Simulation summary

Formula, Symmetry, System, Functional, Remark, Calculated E_g^dir [eV], experiment
rhombohedral indium monoselenide, "R3m, no. 160", -, LDA (VWN), doubtful: the gap is so narrow that the bands may be crossed or inverted, 0.124, smallest direct gap 1.35 eV (rhombohedral)
MoSeTe, -, 2D slab, HSE06@PBE, -, 1.978, -
Al2SeS, P-6m2, -, DFT-LDA, -, 2.187, -
Sr2TiSnO6, I4/m, at 6 GPa, GLLB-SC, -, 5.327, -